Calculated properties

We ran PBEsol on rescaled r2SCAN geometries on a freestanding 0.21 nm thick membrane with (112̄0) surface orientation, made of Pd₂Al₃ [P3̄m1, no. 164] (1-atom-thick layer) (remark: this method missed its lab check on elements' work functions) and found that its workfunction ϕ is 4.50 eV. We ran r2SCAN+rVV10 on F/Ir(100) with 27.2 F atoms nm⁻² adsorbed on the originally clean surface (1.18 nm² surface cell) (remark: a rebuilt layer, which a real surface needn't reach; this method missed its lab check on level shifts) and found that its electronic work function is 7.95 eV and its work function change relative to the unmodified surface is 2.22 eV.